PBE+D3(BJ) predicts that the (11-20) surface of CuInO2 in P3m1 (7.0 Å film) has a density of states within about 0.2 eV of the Fermi level of 0.644 states/eV per atom.
DFT-LDA predicts that the (10-10) surface of ordered Zr₀.₅Ti₀.₅N in R-3m (3.6 Å thick layer) has a density of states within about 0.2 eV of the Fermi level of 0.723 states/eV per atom.